Calculated properties

## Ge3Ir2Te3 in R-3, no. 148
r2SCAN+rVV10 results
G: 71 GPa
Young's modulus (Y): 176 GPa